First-principles data

| Formula | Symmetry | Functional | Result |
|---|---|---|---|
| orthorhombic MoReCl7 | Cmc2_1 | r2SCAN+U+rVV10 | ρ 3.54 g/cm3 |
| orthorhombic LaBC3 | Pbam | DFT (PBE) | V/N 11.3 Å³/atom |
| Sr2Pb(PO4)2 | R-3m | r2SCAN+rVV10 | heat of formation -2.85 eV per atom |
| monoclinic Al5CrO6(OH)6 | Cm | r2SCAN+U | compression modulus 108 GPa |